Computed values

Q: What does MS0 give for V$_\text{Ta}^{0}$ (next to 14 Ta) in a sheet of Ta$_5$Se$_2$ (28 atoms/cell)?
A: The work function is 3.88 eV.

Q: What does hybrid DFT (HSE06) give for the (10$\bar{1}$0) surface plane of NbMoCo$_4$ (space group P$\bar{3}$m1) (8.1 Å thin film) (remark: doubtful)?
A: The work function is 4.23 eV.

Task: estimate the DFT (LDA) result for the (11$\bar{2}$0) surface plane of LaIrNi$_2$ (space group R3m) (6.3 Å thin film).
Answer: work function 3.98 eV

Task: estimate the hybrid DFT (HSE06) result for the (110) surface plane of NbRh$_2$Al$_3$ (space group P4/mmm) (10.4 Å thin film).
Answer: work function 4.47 eV

Q: What does DFT (r2SCAN) give for the (100) surface plane of Y$_4$SiGeS$_2$ (space group I$\bar{4}$m2) (14.1 Å thin film)?
A: The work function is 3.75 eV.

Task: estimate the r2SCAN+SOC result for the (110) surface plane of BaCaZn (space group P4/mmm) (10.9 Å thin film).
Answer: work function 2.59 eV

Task: estimate the rMGGAC result for a two-dimensional (2D) nanosheet of NbSn$_2$S$_6$ (space group R$\bar{3}$) (2-layer) (remark: doubtful: the cells may differ in a second way, such as a distortion that only some of them made, so their differences needn't come from the stated change).
Answer: work function 5.96 eV

Task: estimate the r2SCAN+rVV10 result for the (100) surface plane of FeIr$_2$Rh (space group I4/mmm) (7.6 Å thin film).
Answer: work function 5.11 eV

Q: What does r2SCAN+rVV10 give for the (110) surface plane of Mg$_2$ScPd (space group F$\bar{4}$3m) (4.7 Å thin film)?
A: The work function is 3.82 eV.

Q: What does hybrid DFT (HSE06) give for the (11$\bar{2}$0) surface plane of Co$_2$Pd$_2$Ni (space group R3m) (6.5 Å thin film) (remark: doubtful: the run may have ended in a false, metastable or unconverged electronic or spin state)?
A: The work function is 4.34 eV.

Q: What does DFT-PBEsol give for the (10-10) surface of IrCo2Pt (space group R-3m) (7.6 Å film)?
A: The work function is 5.10 eV.

Q: What does hybrid DFT (HSE06) give for the (001) surface plane of YZn$_2$Ge$_2$ (space group Cmcm) (7.9 Å thin film)?
A: The work function is 3.94 eV.

Task: estimate the DFT (r2SCAN) result for the (100) surface of Ti2Pt (space group I4/mmm) (7.8 Å film).
Answer: work function 3.70 eV

Task: estimate the SOGGA result for the (101) surface plane of Y$_3$RuNi$_2$ (space group P4/mmm) (12.7 Å thin film).
Answer: work function 3.27 eV

Task: estimate the r2SCAN+D3(BJ) result for the (101) surface plane of Ta$_2$Ge (space group I4/mcm) (10.0 Å thin film).
Answer: work function 4.01 eV

Task: estimate the DFT-PBEsol result for a (010) surface slab of AgInTiS$_3$ (thickness t ≈ 8 Å (ordered-cell indices), Tl substitution at the outermost In sites).
Answer: work function 4.18 eV